First-principles data

| Crystal | Space group | Functional | Net magnetic moment [μB/atom] |
|---|---|---|---|
| La16Bi15InO48 | R3 | B3LYP | 0.00 |